{"formula": "strontium lutetium oxide", "sg": "Cmcm", "case": "In at the Sr position, site fraction 1/4", "xc": "hybrid DFT (HSE06)", "ΔE_sub [eV]": 4.76}
{"formula": "Nb6Mo5Ge", "sg": "C2/m", "case": "W substituting for Mo (site 3 of 3), 1 in 10", "xc": "BLYP", "remark": "doubtful: it includes the strain energy of another functional's geometry", "ΔE_sub [eV]": 0.20}
{"formula": "hcp aluminum", "case": "substitutional Hg dopant, site fraction 1/48", "xc": "MACE-MPA-0 (machine-learned potential)", "ΔE_sub [eV]": 0.74}
{"formula": "MnCuGa", "sg": "P63/mmc", "case": "Ag substituting for Cu, 1 in 12", "xc": "PET-OMat-S (machine-learned potential)", "ΔE_sub [eV]": 0.67}
{"formula": "IrNi2PdSi2", "sg": "P4mm", "case": "Bi at the Si position (next to 1 Ir, 4 Ni and 4 Pd), site fraction 1/8", "xc": "r2SCAN+SOC", "remark": "doubtful: it includes the strain energy of another functional's geometry", "ΔE_sub [eV]": 3.21}
{"formula": "Zr6N", "sg": "C2/m", "case": "C substituting for N, 1 in 4", "xc": "DFT (r2SCAN)", "ΔE_sub [eV]": 2.22}
{"formula": "stannite CCdTS", "case": "Ca at the Cu position, site fraction 1/8", "xc": "r2SCAN+rVV10", "ΔE_sub [eV]": -2.03}
{"formula": "N4Ti2Zr", "sg": "Cmcm", "case": "C at the N position (next to 2 Ti and 2 Zr), site fraction 1/24", "xc": "DFT (r2SCAN)", "ΔE_sub [eV]": 4.09}
{"formula": "TaMoRu3Pt3", "sg": "P-6m2", "case": "Fe substituting for Ru, 1 in 9", "xc": "r2SCAN+rVV10", "remark": "doubtful: it includes the strain energy of another functional's geometry", "ΔE_sub [eV]": 0.49}
{"formula": "AgAl4Au3La2", "sg": "C222", "case": "Pb at the Al position (site 2 of 3), site fraction 1/12", "xc": "DFT (r2SCAN)", "ΔE_sub [eV]": 1.04}
{"formula": "PdSiZr", "sg": "Pnma", "case": "Ta at the Zr position, site fraction 1/8", "xc": "hybrid DFT (HSE06)", "ΔE_sub [eV]": 1.31}
{"formula": "delta-chromium metal", "case": "substitutional Zr dopant (12-fold site), site fraction 1/32", "xc": "optB88-vdW", "remark": "doubtful: it includes the strain energy of another functional's geometry", "ΔE_sub [eV]": 2.15}
{"formula": "CuSn2As3", "sg": "Cc", "case": "Si substituting for As (site 2 of 3), 1 in 18", "xc": "PET-OMat-S (machine-learned potential)", "ΔE_sub [eV]": 0.57}
{"formula": "zinc-blende indium(III) arsenide", "case": "B at the In position, site fraction 1/16", "xc": "hybrid DFT (HSE06)", "ΔE_sub [eV]": 1.97}
{"formula": "B1 indium(III) nitride", "case": "Bi at the In position, site fraction 1/16", "xc": "hybrid DFT (HSE06)", "remark": "doubtful: it includes the strain energy of another functional's geometry", "ΔE_sub [eV]": 1.99}
{"formula": "AlAs2Ga2P", "sg": "C2", "case": "Pb at the Ga position (next to 3 As and 1 P), site fraction 1/12", "xc": "vdW-DF2", "remark": "doubtful: it includes the strain energy of another functional's geometry", "ΔE_sub [eV]": 1.73}